According to r2SCAN+U, rhombohedral TiSiF6 in R-3 has a net moment of 0.25 μB/atom.
According to r2SCAN, tetragonal LiMgBN2 in I-4m2 has a net moment of 0.00 μB/atom.
At the PBE+U level, Co3O5 in P-1 shows a net moment of 0.00 μB/atom.
At the r2SCAN level, Mo3Sb7 in Im-3m shows a net moment of 0.00 μB/atom.
At the r2SCAN level, rhombohedral Y2Co9Ni8 in R-3m shows a net moment of 1.01 μB/atom.
According to r2SCAN, orthorhombic Cs2NaTaS4 in Cmc21 has a net moment of 0.00 μB/atom.
At the PBE level, Li7N2F in C2/c shows a net moment of 0.00 μB/atom.
According to r2SCAN, trigonal RbBe2AlF8 in P-3 has a net moment of 0.00 μB/atom.
According to r2SCAN+rVV10, tetragonal LiBePS4 in I-4 has a net moment of 0.00 μB/atom.
According to r2SCAN+rVV10, trigonal Cs2Mg(TeO3)2 in P-3m1 has a net moment of 0.00 μB/atom.
At the PBE level, WB in P213 shows a net moment of 0.00 μB/atom.
According to PBE, tetragonal Cs2Mg3SnSb4 in P42/mcm has a net moment of 0.00 μB/atom.